Calculated properties

compound & symmetry & case & theory & remark & result & lab value \\
\hline
lithium-doped SnS with a dopant concentration of 10^18.82 cm⁻³, grown at 350 °C and anion share 1 & - & - & HSE (33% exact exchange) defect energies in mass action & in holes, at the solubility limit & log10 of the doping limit in cm⁻³ 19.50 & - \\
BaCoRuAs$_{2}$ & #119 & (001) surface, another cut, no spin & r2SCAN+rVV10 & - & E$_{surf}$ 1.1 J/m2 & - \\
B2 PdBe & #221 & (211) surface & PBE & - & E$_{surf}$ 1.8 J/m2 & - \\
TbPtAl$_{2}$ & #63 & - & r2SCAN & - & calculated density 8.88 g/cm^3; energy above the convex hull of competing phases -20 meV/atom; electronic density of states at the Fermi level N(E$_{F}$) 0.34 per eV per atom & - \\
GdPd$_{2}$Cu$_{3}$ & #44 & - & r2SCAN & the magnetic order is undecided & max. atomic moment 7.04 μB; net magnetization 0.00 T; spin polarization ratio at the Fermi energy (absolute value) 0.0 %; energy of the lowest non-ferromagnetic order relative to the ferromagnetic state 0.0 meV per magnetic atom & - \\
Ba$_{3}$SiO$_{5}$ & #140 & O self-interstitial ($\mathrm{O_{i}}$) & r2SCAN & - & O binding energy (one added atom) 0.20 eV; V(host + one O atom) − V(host) 12.9 Å^3; change in total magnetic moment of the cell on adding one O atom 0.00 μB & - \\
K2Cu9S6 & P1 & - & r2SCAN & - & calculated density 4.81 g/cm^3; cohesive energy 3.66 eV atom⁻¹; electronic density of states at the Fermi level N(E$_{F}$) 0.265 per eV per atom & - \\
Hf$_{2}$N$_{2}$IBr & #11 & - & r2SCAN+D4 & - & average volume per atom 20 Å3/atom & - \\
TiPtAl$_{3}$ & #139 & - & r2SCAN & - & average volume per atom 17 Å3/atom & - \\
SnTe & Pnma & - & r2SCAN+rVV10 & - & theoretical band gap 0.3 eV & SnTe (Fm-3m): band gap = 0.18 eV \\
LiAs4O6I & P6/mmm & - & r2SCAN+rVV10 & - & formation enthalpy -1.3 eV atom⁻¹ & - \\
GaP:Mg ([Mg] = 4×10¹⁶ cm⁻³, ε = −0.4%) & - & - & effective-mass theory with HSE06 parameters and dopant level, in ionisation statistics & - & temperature of free-carrier freeze-out 139 K & - \\
YRhIn & #189 & - & r2SCAN & - & net spin moment 0.0 μB/atom & - \\
neutral OV center in 3C-SiC & - & - & VASP (PBE, k-mesh) & - & zero-phonon line (ZPL) 1.070 eV; Huang-Rhys (HR) factor S 1.25; radiative recombination lifetime 66.8 ns & - \\
PbZrSi$_{2}$O$_{8}$ & #51 & - & r2SCAN+rVV10 & - & calculated density 5.97 g/cm^3; energy above the convex hull of competing phases 54 meV/atom; cohesive energy 6.17 eV atom⁻¹ & - \\
ZrCu$_{2}$Cd & #225 & (111) surface & PBE & - & vacuum work function 4.3 eV & - \\
trigonal Y$_{2}$O$_{2}$S & - & - & r2SCAN & - & B$_{0}$ 127 GPa & - \\
LaPdSi$_{3}$ & #107 & - & r2SCAN & - & formation enthalpy -0.7 eV atom⁻¹ & - \\
TlGaF$_{6}$ & #47 & - & optB86b-vdW & - & average volume per atom 12 Å3/atom & - \\
DyCoSi$_{3}$ & #107 & - & r2SCAN & - & calculated density 6.60 g/cm^3; energy above the convex hull of competing phases -3 meV/atom; electronic density of states at the Fermi level N(E$_{F}$) 0.29 per eV per atom & - \\
half-Heusler ZrIrSb & - & - & r2SCAN with spin-orbit coupling & - & Δ$_{SO}$ (r2SCAN+SOC) 0.642 eV; r2SCAN spin splitting at the valence band maximum 1 meV; CBM spin splitting (r2SCAN) 0.000 meV; Rashba parameter at the conduction band minimum (r2SCAN) 0.03 eV Å; valence-band-edge valley splitting calculated with r²SCAN 0.000 meV & - \\
CuTaTe2 & P2_1/m, monoclinic & - & r2SCAN+rVV10 & - & average volume per atom 22 Å3/atom & - \\
KAs4O6F & C2/m & - & HSE06+D3 & - & net spin moment 0.0 μB/atom & - \\
ThCoGe$_{2}$ & #63 & - & PBEsol & - & calculated density 10.06 g/cm^3; electronic density of states at the Fermi level N(E$_{F}$) 0.54 per eV per atom & - \\
Pt/Rh(111), 250 °C, 100 Pa & - & - & RPBE & - & minimum energy change for swapping with a second-layer atom 0.44 eV; activation energy for O + H 0.83 eV; barrier height for OH + H 0.23 eV & - \\
CsNO$_{2}$ & #14 & (101) surface & r2SCAN+rVV10 & - & E$_{surf}$ 0.3 J/m2 & - \\
LaGaSi & #109 & - & r2SCAN & - & net spin moment 0.0 μB/atom & - \\
Ca(PF$_{6}$)F & #2 & - & PBEsol & - & position of the Ce³⁺ 5d level after relaxation 4.49 eV & - \\
defect chalcopyrite ZnGa$_{2}$S$_{4}$ & #82 & (110) surface & r2SCAN+rVV10 & may be polar & E$_{surf}$ 0.9 J/m2 & - \\
L12 ZrAl$_{3}$ & - & - & r2SCAN & - & net spin moment 0.0 μB/atom & - \\
KLiNb2O6 & P4mm & - & HSE06+D3 & - & formation enthalpy -2.6 eV atom⁻¹ & - \\
AcSi$_{2}$ & #191 & - & PBE & - & average volume per atom 24 Å3/atom & - \\